orthorhombic V2O5 in Pmmn, +3% biaxial strain in the (100) plane by r2SCAN -> lowest optical phonon at the zone centre (negative if imaginary) 69.85 cm⁻¹, mean electronic relative permittivity 4.813, long-wavelength refractive index (mean over directions) 2.194; vs experimental value: unstrained V2O5 (Pmmn): electronic permittivity = 4, refractive index = 2.42
L12 Ni3Sn in Pm-3m, +1.6% uniaxial strain along [001], other dimensions held by r2SCAN -> lowest optical phonon at the zone centre (negative if imaginary) 138.3 cm⁻¹
KHg2InSe4 in I222, +3% shear strain between [100] and [010] by r2SCAN -> lowest optical phonon at the zone centre (negative if imaginary) 35.42 cm⁻¹, mean electronic relative permittivity 5.799, long-wavelength refractive index (mean over directions) 2.408
B5P2AsSb2 in R3m by r2SCAN -> lowest optical phonon at the zone centre (negative if imaginary) 77.68 cm⁻¹, mean lattice thermal conductivity at 300 K 149.4 W/(m K), lattice thermal conductivity across the c axis at 300 K 196.9 W/(m K), mean lattice thermal conductivity at 300 K with a single isotope of each element 172.2 W/(m K)